Simulation summary

crystal, symmetry, system, method, net magnetisation per cell of 2 atoms at 10.5% shear deformation [μB], net magnetisation per cell of 2 atoms at 14% shear deformation [μB]
Co, "P6₃/mmc, No. 194", "(0001)[11̄00] shear at a constant hydrostatic pressure of 8 GPa, other stress components relaxed, stress and strain relative to the hydrostatic state", DFT (PBEsol), 3.13, 3.18